{"compound": "Zr₂Rh₅AlB₂", "space_group": "P4/mbm", "method": "r²SCAN", "ε′(633 nm)": 3.3, "imaginary part of the dielectric function at 633 nm": 21}
{"compound": "Sr₃Pt₇Ag₂", "space_group": "R-3m", "method": "r²SCAN", "ε′(633 nm)": -7.8, "imaginary part of the dielectric function at 633 nm": 23}
{"compound": "Zr₄ZnP", "space_group": "P4/mcc", "method": "r²SCAN", "ε′(633 nm)": -3.0, "imaginary part of the dielectric function at 633 nm": 22}
{"compound": "MnPd7Sb2", "space_group": "I4/mmm", "method": "r²SCAN", "ε′(633 nm)": -6.0, "imaginary part of the dielectric function at 633 nm": 23}
{"compound": "Sc₂HfCo₂", "space_group": "C2/c", "method": "r²SCAN", "ε′(633 nm)": 0.38, "imaginary part of the dielectric function at 633 nm": 24}
{"compound": "KBa₂Bi₂O₇", "space_group": "I4mm", "method": "r²SCAN", "ε′(633 nm)": 0.78, "imaginary part of the dielectric function at 633 nm": 0.33}
{"compound": "V₆RuGa", "space_group": "Pm-3", "method": "r²SCAN", "ε′(633 nm)": -9.4, "imaginary part of the dielectric function at 633 nm": 30}
{"compound": "Y₃Mg₃Rh₂Zn", "space_group": "P-62m", "method": "r²SCAN", "ε′(633 nm)": -5.2, "imaginary part of the dielectric function at 633 nm": 19}
{"compound": "Mn₃Co", "space_group": "Cmcm", "method": "r²SCAN", "ε′(633 nm)": 9.3, "imaginary part of the dielectric function at 633 nm": 26}
{"compound": "Ba₂PtZn₂", "space_group": "C2/m", "method": "r²SCAN", "ε′(633 nm)": -6.6, "imaginary part of the dielectric function at 633 nm": 12}
{"compound": "CaLaAl₂Si₂", "space_group": "P-3m1", "method": "r²SCAN", "ε′(633 nm)": 5.7, "imaginary part of the dielectric function at 633 nm": 15}
{"compound": "Zr₄AuAs", "space_group": "P4/mcc", "method": "r²SCAN", "ε′(633 nm)": -1.6, "imaginary part of the dielectric function at 633 nm": 25}
{"compound": "SrPd₉Ga₃", "space_group": "C2/m", "method": "r²SCAN", "ε′(633 nm)": -4.2, "imaginary part of the dielectric function at 633 nm": 19}
{"compound": "Zr₃Rh₂Si₃", "space_group": "Cmcm", "method": "r²SCAN", "ε′(633 nm)": 4.9, "imaginary part of the dielectric function at 633 nm": 19}
{"compound": "HfTi₆Mn₂", "space_group": "C2/m", "method": "r²SCAN", "ε′(633 nm)": 9.0, "imaginary part of the dielectric function at 633 nm": 28}
{"compound": "NdIr4B4", "space_group": "P42/n", "method": "r²SCAN", "ε′(633 nm)": 11, "imaginary part of the dielectric function at 633 nm": 19}
{"compound": "TiNi2Cu2", "space_group": "Immm", "method": "r²SCAN", "ε′(633 nm)": 3.4, "imaginary part of the dielectric function at 633 nm": 25}
{"compound": "CaCuAl₄", "space_group": "Cmcm", "method": "r²SCAN", "ε′(633 nm)": -3.9, "imaginary part of the dielectric function at 633 nm": 33}
{"compound": "TbCo2Ge2", "space_group": "I4/mmm", "method": "r²SCAN", "ε′(633 nm)": 2.3, "imaginary part of the dielectric function at 633 nm": 14}
{"compound": "ZrTi7N8", "space_group": "Fm-3m", "method": "r²SCAN", "ε′(633 nm)": -9.2, "imaginary part of the dielectric function at 633 nm": 2.3}
{"compound": "VFe₃", "space_group": "Fm-3m", "method": "r²SCAN", "ε′(633 nm)": 11, "imaginary part of the dielectric function at 633 nm": 21}
{"compound": "HoPtAs", "space_group": "P6₃/mmc", "method": "r²SCAN", "ε′(633 nm)": 3.3, "imaginary part of the dielectric function at 633 nm": 14}
{"compound": "Y₂InP", "space_group": "R-3m", "method": "r²SCAN+rVV10", "ε′(633 nm)": 6.3, "imaginary part of the dielectric function at 633 nm": 12}
{"compound": "La3Ir3Si7", "space_group": "Amm2", "method": "r²SCAN", "ε′(633 nm)": -2.4, "imaginary part of the dielectric function at 633 nm": 17}